Relaxed structures from a DFT study of Ga on In's site at the In core of the 90° Shockley partial in InP (F-43m)

They can include metastable forms and reference structures, such as a clean host or a free molecule. Learned potentials proposed many of the starting structures, and made any amorphous part.

The defect in the dipole's cell (GaIn287P288, charge -2), relaxed in r2SCAN:
576
Lattice="20.4103 -20.5032 0.021 22.9027 20.5032 -0.0398 0 0 16.707" pbc="T T T"
P 21.234 -17.519 0.038
In 23.626 -16.657 0.029
P 16.279 -14.093 0.033
P 23.514 -14.098 0.015
In 18.696 -13.241 0.026
P 11.415 -10.67 0.037
P 18.672 -10.677 0.015
In 13.84 -9.802 0.014
In 21.086 -9.824 0.006
P 21.131 -7.262 0
In 30.686 -6.456 -0.002
In 8.95 -6.367 0.029
In 16.329 -6.395 0.002
P 37.664 -3.892 0.021
P 8.858 -3.812 0.03
In 3.97 -2.98 0.03
P 39.737 -0.441 -0.005
P 36.881 2.935 0.024
In 39.288 3.842 0.01
P 24.599 6.422 -0.016
P 31.886 6.355 0.031
P 17.443 6.456 -0.009
In 34.312 7.242 0.014
In 19.832 7.299 -0.015
In 27.023 7.264 -0.009
P 19.837 9.848 -0.004
P 27.053 9.827 -0.004
In 15.027 10.632 0.013
In 22.236 10.7 -0.009
In 29.474 10.683 0.011
P 29.44 13.247 -0.003
P 22.183 13.253 -0.003
In 17.37 14.067 0
In 24.587 14.106 -0.007
P 24.464 16.659 -0.009
In 19.619 17.509 -0.002
P 3.567 -0.44 0.099
In 1.149 0.43 0.054
In 8.224 0.448 0.051
In 31.889 3.766 0.078
P 14.992 13.178 0.06
In 33.118 -3.057 0.192
In 14.543 0.605 0.198
P 33.809 -0.644 0.715
In 12.042 0.643 1.443
P 12.753 -3.717 1.941
P 35.976 -0.524 1.939
P 11.363 3.105 1.883
In 12.67 -6.297 2.042
In 29.605 -3.043 2.049
P 29.976 -0.501 1.957
P 22.937 -0.424 2.042
In 25.386 0.442 1.962
P 25.707 2.991 2.043
In 28.172 3.812 2.046
In 6.802 3.898 2.018
In 13.757 3.953 2.014
In 9.085 7.244 2.002
P 17.63 -17.511 2.13
In 20.035 -16.654 2.125
P 19.914 -14.095 2.111
P 27.09 -14.061 2.066
In 15.025 -13.275 2.122
In 22.318 -13.243 2.101
P 15.033 -10.689 2.109
P 22.282 -10.685 2.092
P 29.459 -10.712 2.054
In 31.862 -9.899 2.071
In 10.215 -9.765 2.129
In 17.458 -9.826 2.105
In 24.681 -9.824 2.085
P 31.847 -7.367 2.067
P 17.511 -7.257 2.104
P 24.711 -7.269 2.077
P 10.23 -7.176 2.116
In 19.937 -6.403 2.09
In 27.114 -6.43 2.067
P 27.207 -3.873 2.051
P 5.232 -3.813 2.128
P 20.09 -3.842 2.09
In 22.516 -2.965 2.063
In 36.504 -3.014 2.121
In 15.278 -2.926 2.06
P 15.9 -0.439 2.116
In 18.27 0.432 2.098
In 40.86 0.436 2.1
P 4.434 2.982 2.076
P 18.5 2.99 2.072
In 35.561 3.687 2.117
In 20.894 3.864 2.072
P 35.507 6.303 2.091
P 21.002 6.421 2.076
P 28.245 6.386 2.07
P 13.842 6.482 2.07
In 30.682 7.233 2.124
In 16.245 7.277 2.079
In 23.406 7.284 2.076
P 16.241 9.819 2.096
P 23.436 9.843 2.082
P 30.705 9.819 2.099
In 18.628 10.686 2.085
In 25.848 10.7 2.084
P 18.574 13.235 2.092
P 25.814 13.261 2.086
In 20.963 14.098 2.085
In 28.23 14.13 2.09
P 20.834 16.648 2.083
In 23.22 17.513 2.075
P 22.865 20.06 2.081
In 34.222 -6.499 2.19
In 7.653 -2.904 2.151
In 4.81 0.434 2.158
P 33.035 2.862 2.215
P 34.161 -3.971 2.313
P 7.266 -0.361 2.259
In 32.324 0.37 2.498
P 12.303 -0.387 3.837
In 28.808 0.422 4.006
In 28.259 -9.891 4.147
P 30.636 -4.077 4.116
In 26.078 -2.989 4.136
In 11.637 -2.86 4.089
P 26.419 -0.442 4.11
In 37.2 0.401 4.055
P 14.892 2.982 4.095
P 7.884 3.104 4.147
In 17.287 3.84 4.143
In 10.272 3.938 4.068
In 24.505 3.855 4.137
P 10.263 6.479 4.112
P 21.248 -17.517 4.207
In 23.65 -16.664 4.191
P 16.282 -14.1 4.205
P 23.513 -14.108 4.187
In 25.906 -13.254 4.172
In 18.697 -13.246 4.197
P 11.419 -10.682 4.209
P 18.675 -10.684 4.189
P 25.856 -10.703 4.168
In 13.831 -9.77 4.188
In 21.087 -9.83 4.181
P 21.132 -7.271 4.174
P 28.247 -7.348 4.151
P 13.857 -7.182 4.163
In 30.659 -6.594 4.157
In 16.307 -6.363 4.189
In 23.537 -6.402 4.162
In 9.03 -6.233 4.206
P 37.69 -3.87 4.209
P 16.426 -3.799 4.192
P 23.671 -3.847 4.152
P 9.067 -3.625 4.211
In 3.94 -2.988 4.204
In 18.892 -2.961 4.172
P 3.556 -0.443 4.195
P 19.35 -0.428 4.226
P 39.682 -0.432 4.173
In 1.145 0.432 4.19
In 14.702 0.408 4.186
In 21.781 0.441 4.159
P 29.354 2.942 4.16
P 22.081 2.993 4.152
P 36.872 2.963 4.196
In 39.29 3.837 4.173
P 31.879 6.344 4.232
P 17.404 6.398 4.166
P 24.616 6.419 4.155
In 34.313 7.227 4.18
In 12.658 7.294 4.159
In 19.798 7.265 4.162
In 27.04 7.276 4.156
P 12.644 9.83 4.159
P 19.819 9.821 4.171
P 27.081 9.848 4.166
In 15.05 10.636 4.191
In 22.218 10.686 4.17
In 29.504 10.73 4.179
P 15.021 13.17 4.232
P 22.169 13.241 4.174
P 29.511 13.314 4.171
In 17.383 14.087 4.186
In 24.572 14.097 4.171
P 24.44 16.651 4.168
In 19.641 17.531 4.173
In 31.864 3.754 4.297
In 32.935 -3.123 4.397
In 8.367 0.587 4.4
P 32.241 -0.633 4.982
In 10.849 0.598 5.666
P 30.183 -0.649 5.88
P 29.453 -10.685 6.248
In 27.109 -6.458 6.242
P 27.182 -3.905 6.229
In 29.583 -3.139 6.191
In 22.518 -2.975 6.245
P 36.15 -0.453 6.203
P 22.931 -0.435 6.248
In 40.877 0.438 6.249
In 25.338 0.458 6.225
P 18.465 2.987 6.238
P 25.685 3.003 6.238
P 11.428 3.052 6.156
In 20.876 3.848 6.233
In 13.818 3.865 6.215
In 28.134 3.85 6.223
P 13.839 6.42 6.229
P 20.995 6.409 6.247
In 9.072 7.274 6.213
In 23.402 7.269 6.241
P 17.62 -17.51 6.306
In 20.032 -16.66 6.296
P 19.909 -14.1 6.288
P 27.087 -14.066 6.276
In 22.315 -13.252 6.277
In 15.069 -13.228 6.292
P 15.05 -10.655 6.274
P 22.278 -10.692 6.27
In 31.857 -9.871 6.271
In 10.218 -9.768 6.294
In 17.475 -9.815 6.276
In 24.677 -9.83 6.254
P 17.524 -7.253 6.263
P 24.702 -7.277 6.251
P 31.843 -7.337 6.272
P 10.229 -7.177 6.291
In 34.234 -6.503 6.334
In 19.947 -6.403 6.261
In 12.666 -6.29 6.271
P 5.205 -3.846 6.282
P 20.094 -3.846 6.25
P 12.735 -3.701 6.27
In 36.491 -2.995 6.286
In 7.614 -2.921 6.279
In 15.241 -2.904 6.301
P 6.999 -0.433 6.331
In 4.632 0.425 6.321
In 18.107 0.44 6.298
P 4.392 2.984 6.276
In 35.65 3.83 6.3
In 6.765 3.888 6.263
P 28.234 6.413 6.253
P 35.556 6.402 6.275
In 16.23 7.262 6.257
In 30.672 7.258 6.299
P 16.239 9.809 6.279
P 23.431 9.829 6.253
P 30.702 9.837 6.274
In 18.628 10.678 6.26
In 25.844 10.682 6.254
P 18.58 13.227 6.269
P 25.802 13.241 6.255
In 20.965 14.103 6.264
In 28.216 14.104 6.253
P 20.839 16.656 6.264
In 23.226 17.524 6.26
P 22.905 20.076 6.257
P 34.176 -3.972 6.419
P 15.644 -0.366 6.413
P 33.22 2.939 6.386
In 33.778 0.43 6.731
P 10.583 -0.426 8.042
In 29.133 0.422 8.122
P 26.629 -0.437 8.224
In 25.896 -13.204 8.348
P 25.868 -10.658 8.346
In 28.274 -9.832 8.335
P 28.287 -7.284 8.337
P 13.886 -7.22 8.339
In 23.544 -6.4 8.343
P 30.736 -3.905 8.32
P 16.475 -3.835 8.346
P 23.686 -3.839 8.332
In 18.919 -2.98 8.345
In 26.099 -2.966 8.313
In 11.271 -2.895 8.27
P 19.348 -0.444 8.336
P 39.741 -0.437 8.349
In 21.752 0.448 8.316
In 37.309 0.371 8.317
P 7.939 2.983 8.331
P 22.056 2.997 8.33
P 29.399 2.968 8.281
P 14.993 3.112 8.331
In 10.297 3.897 8.277
In 17.369 3.91 8.339
In 24.481 3.865 8.323
P 10.26 6.443 8.297
P 24.597 6.422 8.338
P 17.44 6.453 8.345
In 12.66 7.258 8.316
In 19.829 7.297 8.338
In 27.022 7.263 8.345
P 12.651 9.796 8.323
P 19.836 9.847 8.349
P 27.052 9.826 8.349
In 22.235 10.699 8.344
In 24.587 14.106 8.347
P 24.464 16.66 8.345
P 21.23 -17.519 8.391
In 23.622 -16.658 8.382
P 16.282 -14.093 8.386
P 23.515 -14.099 8.368
In 18.699 -13.242 8.379
P 11.415 -10.667 8.391
P 18.674 -10.677 8.368
In 13.838 -9.795 8.367
In 21.089 -9.825 8.36
P 21.133 -7.263 8.354
In 30.687 -6.453 8.351
In 8.95 -6.364 8.383
In 16.327 -6.391 8.355
P 37.668 -3.886 8.375
P 8.855 -3.807 8.384
In 3.97 -2.98 8.384
In 1.15 0.43 8.408
In 8.192 0.407 8.402
P 36.885 2.936 8.378
In 31.89 3.767 8.432
In 39.294 3.843 8.364
P 31.886 6.356 8.385
In 34.312 7.244 8.367
In 15.042 10.65 8.367
In 29.473 10.683 8.365
P 14.999 13.193 8.414
P 29.44 13.248 8.35
P 22.183 13.253 8.35
In 17.377 14.075 8.354
In 19.622 17.513 8.352
In 33.118 -3.055 8.545
P 3.569 -0.44 8.454
In 14.535 0.601 8.552
P 33.81 -0.642 9.069
In 12.053 0.609 9.837
P 12.747 -3.703 10.298
P 29.976 -0.501 10.311
P 35.978 -0.522 10.292
In 25.385 0.441 10.313
P 27.088 -14.056 10.422
P 22.285 -10.686 10.446
P 29.453 -10.682 10.421
In 31.864 -9.891 10.426
In 24.684 -9.824 10.44
P 31.849 -7.359 10.421
P 24.713 -7.27 10.432
In 19.938 -6.403 10.442
In 27.117 -6.433 10.425
In 12.668 -6.286 10.397
P 27.208 -3.876 10.406
P 20.09 -3.841 10.441
In 22.516 -2.965 10.416
In 29.606 -3.043 10.403
In 15.274 -2.921 10.415
P 22.936 -0.424 10.393
P 4.403 2.979 10.445
P 11.418 3.05 10.389
P 18.488 2.993 10.434
P 25.706 2.99 10.394
In 28.171 3.812 10.398
In 6.762 3.902 10.392
In 13.781 3.949 10.4
In 20.885 3.863 10.427
P 35.508 6.304 10.444
P 21 6.421 10.43
P 28.245 6.386 10.423
P 13.844 6.482 10.425
In 9.071 7.282 10.379
In 16.246 7.278 10.434
In 23.404 7.283 10.429
P 23.434 9.842 10.436
In 18.631 10.687 10.44
In 25.847 10.699 10.438
P 18.576 13.236 10.446
P 25.812 13.26 10.439
In 20.964 14.099 10.439
In 28.228 14.127 10.444
P 20.835 16.649 10.437
In 23.222 17.514 10.43
P 22.868 20.062 10.437
P 17.634 -17.509 10.486
In 20.04 -16.654 10.483
P 19.916 -14.096 10.466
In 15.025 -13.274 10.474
In 22.321 -13.245 10.457
P 15.033 -10.687 10.46
In 10.215 -9.762 10.483
In 17.459 -9.825 10.457
P 17.511 -7.255 10.456
P 10.229 -7.172 10.471
In 34.224 -6.494 10.545
P 5.229 -3.816 10.483
In 36.505 -3.012 10.475
In 7.65 -2.912 10.513
P 15.898 -0.434 10.472
In 4.808 0.434 10.517
In 18.269 0.435 10.454
In 40.863 0.438 10.455
In 35.563 3.687 10.47
In 30.682 7.234 10.477
P 16.244 9.821 10.45
P 30.706 9.82 10.452
P 7.26 -0.372 10.628
P 33.036 2.863 10.568
P 34.162 -3.967 10.667
In 32.325 0.371 10.852
P 12.307 -0.388 12.238
In 28.808 0.422 12.359
In 37.2 0.401 12.409
P 23.513 -14.108 12.546
In 25.906 -13.253 12.53
P 18.675 -10.684 12.541
P 25.856 -10.702 12.526
In 28.259 -9.89 12.523
In 13.831 -9.77 12.539
In 21.088 -9.83 12.533
P 21.132 -7.271 12.526
P 28.247 -7.347 12.514
P 13.857 -7.182 12.514
In 30.659 -6.594 12.514
In 16.307 -6.363 12.541
In 23.537 -6.402 12.516
P 30.636 -4.077 12.471
P 16.427 -3.799 12.544
P 23.671 -3.847 12.505
In 18.893 -2.961 12.524
In 26.079 -2.989 12.49
In 11.637 -2.861 12.459
P 26.419 -0.442 12.462
P 39.682 -0.432 12.525
In 1.146 0.432 12.548
In 21.783 0.441 12.512
P 29.355 2.942 12.512
P 14.891 2.982 12.49
P 22.082 2.993 12.503
P 7.878 3.111 12.504
In 17.286 3.841 12.517
In 39.291 3.837 12.527
In 10.266 3.946 12.508
In 24.506 3.855 12.489
P 17.404 6.399 12.522
P 24.616 6.42 12.507
P 10.264 6.484 12.47
In 34.313 7.227 12.532
In 12.659 7.297 12.513
In 19.799 7.265 12.517
In 27.04 7.276 12.509
P 12.645 9.832 12.512
P 19.82 9.821 12.526
P 27.081 9.848 12.519
In 15.05 10.637 12.544
In 22.218 10.686 12.524
In 29.504 10.731 12.533
P 22.169 13.242 12.528
P 29.511 13.315 12.525
In 17.384 14.087 12.539
In 24.572 14.097 12.525
P 24.441 16.652 12.522
In 19.642 17.531 12.526
P 21.248 -17.516 12.571
In 23.65 -16.663 12.568
P 16.282 -14.1 12.558
In 18.698 -13.246 12.551
P 11.419 -10.682 12.561
In 9.03 -6.232 12.563
P 37.69 -3.869 12.563
P 9.067 -3.624 12.573
In 3.94 -2.987 12.561
P 3.557 -0.442 12.556
P 19.353 -0.429 12.579
In 14.712 0.408 12.551
P 36.873 2.963 12.55
P 31.879 6.344 12.585
P 15.021 13.171 12.586
In 31.864 3.754 12.65
In 32.935 -3.123 12.751
In 8.373 0.598 12.755
P 32.241 -0.633 13.336
In 10.845 0.636 14.047
P 30.182 -0.649 14.234
In 29.582 -3.139 14.545
P 19.907 -14.099 14.643
P 27.088 -14.066 14.632
In 15.068 -13.229 14.645
In 22.313 -13.25 14.633
P 15.049 -10.656 14.625
P 22.276 -10.69 14.624
P 29.459 -10.713 14.615
In 31.855 -9.878 14.627
In 10.218 -9.771 14.648
In 17.474 -9.816 14.628
In 24.675 -9.829 14.61
P 17.524 -7.254 14.615
P 24.7 -7.276 14.606
P 31.842 -7.344 14.627
P 10.231 -7.18 14.645
In 27.107 -6.455 14.6
In 19.947 -6.403 14.613
In 12.669 -6.299 14.626
P 27.181 -3.902 14.584
P 5.21 -3.839 14.637
P 20.095 -3.847 14.602
P 12.742 -3.714 14.628
In 22.518 -2.975 14.597
In 36.49 -2.998 14.64
In 7.618 -2.906 14.642
P 36.149 -0.455 14.556
P 22.932 -0.435 14.6
In 40.875 0.437 14.603
In 25.338 0.459 14.577
P 4.42 2.987 14.645
P 18.48 2.983 14.597
P 25.687 3.004 14.589
In 20.887 3.849 14.588
In 6.799 3.89 14.641
In 13.78 3.866 14.597
In 28.135 3.851 14.575
P 13.838 6.419 14.583
P 20.998 6.41 14.601
P 28.234 6.414 14.606
P 35.555 6.401 14.628
In 9.084 7.239 14.591
In 16.229 7.261 14.612
In 23.405 7.271 14.595
P 16.236 9.807 14.633
P 23.433 9.831 14.607
P 30.702 9.836 14.627
In 18.625 10.677 14.615
In 25.846 10.684 14.607
P 18.578 13.226 14.623
P 25.805 13.245 14.609
In 20.964 14.102 14.618
In 28.219 14.11 14.606
P 20.838 16.655 14.618
In 23.225 17.523 14.615
P 22.902 20.075 14.611
P 17.617 -17.512 14.662
In 20.027 -16.66 14.654
In 34.232 -6.507 14.689
In 15.246 -2.908 14.656
P 7.012 -0.412 14.7
In 4.639 0.426 14.678
In 18.115 0.438 14.654
P 33.219 2.938 14.74
P 11.362 3.101 14.656
In 35.648 3.83 14.653
In 30.672 7.257 14.652
P 34.175 -3.975 14.773
P 15.655 -0.371 14.773
In 33.778 0.429 15.084
P 10.587 -0.448 16.388
In 29.133 0.423 16.475
In 11.277 -2.912 16.624
P 26.628 -0.435 16.578
P 29.398 2.969 16.635
Ga 10.293 3.906 16.633
P 10.26 6.295 16.648
In 25.896 -13.205 16.703
P 25.867 -10.658 16.7
In 28.275 -9.838 16.689
P 28.286 -7.289 16.691
P 13.889 -7.228 16.692
In 23.541 -6.398 16.697
P 30.735 -3.908 16.674
P 16.479 -3.841 16.7
P 23.685 -3.837 16.686
In 18.923 -2.983 16.698
In 26.097 -2.962 16.667
P 19.355 -0.448 16.691
In 21.757 0.447 16.671
In 37.306 0.37 16.671
P 8.087 3.045 16.682
P 22.065 2.996 16.683
P 15.007 3.114 16.681
In 17.378 3.914 16.69
In 24.488 3.866 16.676
In 12.635 7.219 16.668
P 12.636 9.764 16.677
